Simulation summary

LaCuOS in P4/nmm, +2% biaxial strain in the (001) plane by GW (G0W0 from PBE) → calculated band gap 2.70 eV; vs measured: unstrained LaCuOS (ZrCuSiAs type, P4/nmm): band gap 3.1 eV
Li2HfMoO6 in R3, (0001) biaxial strain, ε = +1.6% by DFT (PBEsol) → calculated band gap 3.12 eV